Calculated properties

HfNi$_3$ (space group P6$_3$/mmc) by DFT-r2SCAN → net magnetization 0.0 μB per atom
Nb$_2$PSe$_2$ (space group P6$_3$/mmc) by DFT-r2SCAN → calculated density 6.27 g/cc, decomposition energy (negative if stable) 21 meV atom⁻¹, E$_{coh}$ 5.29 eV atom⁻¹, electronic DOS g(E$_F$) 0.63 per eV per atom
BaPbSnTeSe$_2$ (space group Pmn2$_1$) by r2SCAN+rVV10 → modulus of rigidity 21 GPa, modulus of elasticity 53 GPa
(0001) As$_2$S$_3$ surface (space group P6$_3$cm) by r2SCAN+rVV10 (remark: may be polar) → surface energy per unit area 0.3 J m⁻²
GaAl(BO$_3$)$_2$ (space group Cc), neutral vacancy on the O sublattice (V$_\text{O}$), O-rich chemical potentials by DFT-r2SCAN → defect formation enthalpy ΔH$_f$ 4.9 eV
Mg$_{16}$CuGe$_{16}$Sb$_{31}$ (space group P2) by HSEsol → calculated density 4.62 g/cc, decomposition energy (negative if stable) 117 meV atom⁻¹
(311) ScCuAl$_2$ surface (space group Fm-3m), alternate slab termination by DFT-r2SCAN (remark: perhaps lowered by a distortion) → surface energy per unit area 0.8 J m⁻²
GaCrO$_4$ (space group Cmcm) by r2SCAN+U → highest magnetic moment on any atom 0.80 Bohr magnetons, magnetization 0.00 T, energy of the lowest non-ferromagnetic order relative to the ferromagnetic state -2 meV per magnetic atom